GaAl3O6 (R-3), +3% uniaxial strain along [0001], other dimensions held
functional: DFT (PBEsol)
energy difference ΔE with respect to the unstrained lattice: 7.564 meV atom⁻¹
σ (uniaxial, tension positive): 8.795 GPa

InAlAsSb (P3m1, No. 156), +1% axial strain along [11-20] at fixed cross-section
functional: PET-OMat-S+D3(BJ) (machine-learned potential)
energy difference ΔE with respect to the unstrained lattice: 0.677 meV atom⁻¹
σ (uniaxial, tension positive): 0.773 GPa

BiSbTe3 (R3m, No. 160), +1.5% axial strain along [11-20] at fixed cross-section
functional: PBE+D3(BJ)
energy difference ΔE with respect to the unstrained lattice: 1.743 meV atom⁻¹
σ (uniaxial, tension positive): 1.127 GPa

Au4In7Bi (Amm2, No. 38), (100) in-plane biaxial strain of +2.4%, no out-of-plane cell relaxation
functional: DFT (PBE)
remark: doubtful
energy difference ΔE with respect to the unstrained lattice: 9.598 meV atom⁻¹